Simulation summary

Within r2SCAN+D3(BJ)-ATM, SnSi3Ge2N8 (Pm) (remark: doubtful: it includes the strain energy of another functional's geometry) is found to have an excess enthalpy over a mechanical mixture of Pm SnSi5N8 and Pm SnGe5N8 of 16.40 meV per atom.